AgBrCl, neutral Br antisite on the Cl site in a sheet, 36-atom simulation cell
functional: HSE06 hybrid DFT
remark: doubtful: the run may have ended in a false, metastable or unconverged electronic or spin state
density of electronic states g(E) within roughly 0.4 eV on either side of the Fermi level: 0.700 states/eV per atom

Sc4RuCo (I422), neutral Co vacancy, 24-atom cell
functional: r²SCAN+rVV10
density of electronic states g(E) within roughly 0.4 eV on either side of the Fermi level: 1.002 states/eV per atom

Ge3Te4 (R-3m), substitutional Co on the Ge site (site 1 of 2), sublattice concentration 1/12
functional: DFT-LDA
density of electronic states g(E) within roughly 0.4 eV on either side of the Fermi level: 0.461 states/eV per atom

Ga3Au4Ba2Sb (P-4m2)
functional: N12
density of electronic states g(E) within roughly 0.4 eV on either side of the Fermi level: 0.509 states/eV per atom

Al6Ba5 (P-6m2)
functional: r²SCAN+D4
density of electronic states g(E) within roughly 0.4 eV on either side of the Fermi level: 0.630 states/eV per atom

Y4BSe3 (Cmmm)
functional: WC
density of electronic states g(E) within roughly 0.4 eV on either side of the Fermi level: 0.307 states/eV per atom

WHfC (P31m), substitutional Nb on the W site, x_Nb = 11.1%
functional: BEEF-vdW
density of electronic states g(E) within roughly 0.4 eV on either side of the Fermi level: 0.503 states/eV per atom

ZnAgSr (P-62m)
functional: HSE06 hybrid DFT
density of electronic states g(E) within roughly 0.4 eV on either side of the Fermi level: 0.536 states/eV per atom